DFT results

1. Cs2CaZnBr6 (Fm-3m): PBE+D3 volume 34.0 Å³ per atom
2. Ba2CaWO6 (I4/m): DFT (r2SCAN) formation energy from the elements -3.07 eV/atom
3. BP (P63/mmc), sheet, 1 layer: rev-vdW-DF2 CBM depth below vacuum 4.33 eV
4. molybdenum disilicide, film, in (001) orientation,, about 8 Å thick, with As for the outermost Si: DFT-LDA mean density of states in a window of roughly ±0.2 eV centred on EF 0.693 states/eV per atom
5. TaRu3 (Pm-3m), neutral Ru vacancy defect, 32-atom cell: DFT (PBE) mean density of states in a window of roughly ±0.4 eV centred on EF 1.117 states/eV per atom
6. NbMo2 (Fmmm), (100) surface, 6.3 Å film: DFT (r2SCAN) electron work function 3.74 eV
7. Rb8Se3S (Pm-3m): DFT (PBE) average ε∞ 3.302, orientationally averaged refractive index in the long-wavelength limit 1.817, Δn (ne − no) 0.000
8. lithium bromide, film, in (001) orientation,, about 14 Å thick: PBE+D3(BJ) ionization potential 6.56 eV
9. Al3Ga5Te2Se3S3 (P3m1): PET-OMat-S+D3(BJ) (machine-learned potential) isotropic shear modulus μ (Hill approximation) 18.62 GPa, aggregate Young's modulus Y (VRH) 46.56 GPa, second-order elastic constant C11 88.55 GPa, second-order elastic constant C12 23.28 GPa, second-order elastic constant C13 12.01 GPa, second-order elastic constant C33 36.83 GPa
10. Zr2SnSiO8 (100) surface (I-4m2), 6.8 Å film: DFT (PBE) mean nearest-neighbor separation 1.858 angstrom, distance between the top and bottom atomic planes of the slab 6.041 angstrom, shortest interatomic distance 1.609 angstrom
11. Ga2InAlO6 (Cm): DFT (PBE) volume 11.8 Å³ per atom
12. cobalt, film, in (111) orientation,, about 10 Å thick, with Pt for the outermost Co: DFT (PBEsol) D(EF) 0.881 states/eV per atom, spin polarization near the Fermi level -65.54 %, largest atomic spin magnetic moment 1.752 Bohr magnetons
13. beryllium bromide (C2/c), Ag substitutional on Be, 1 in 10: PBE+D3(BJ) lattice parameter a 8.159 angstrom, unit cell dimension b 10.14 angstrom, lattice parameter c 5.689 angstrom, average nearest-neighbor distance at the 4-coordinate dopant site 2.611 angstrom, volumetric strain based on volume per atom 3.519 %
14. FeB-type titanium monosilicide (100) surface (Pnma), 6.5 Å film: DFT (PBEsol) (remark: doubtful: it includes the strain energy of another functional's geometry) surface energy 2.50 J/m^2
15. ordered Cd0.5Hg0.5S (P-4m2), Au substitutional on Cd, 1 in 8: PBE+D3(BJ) (remark: doubtful: it includes the strain energy of another functional's geometry) substitutional energy 2.21 eV
16. GaAlN2 (P3m1), (11-20) surface, 4.7 Å film: DFT-LDA CBM depth below vacuum 4.08 eV